r²SCAN run on HfNiB in Pnma, (210) surface, no spin finished: surface energy = 2.35 J/m^2
r²SCAN run on CaCoSi2 in Pbcm, (100) surface, no spin finished: surface energy = 1.18 J/m^2
r²SCAN run on Ti3CuAu2(001) slab in P4/nmm finished: surface energy = 1.44 J/m^2
r²SCAN run on LuAlO3(110) slab in Ia-3 finished: surface energy = 1.78 J/m^2